First-principles data

With DFT (r2SCAN), we obtain for Sb diffusion in bulk fcc Ir (remark: this method missed its lab check) a migration barrier of the pair of substitutional Sb and a vacancy on Ir sites of 2.71 eV.